Computed values

## MgAl2O4 (space group R3m, rhombohedral)
SCAN results
calculated bandgap energy: 5.35 eV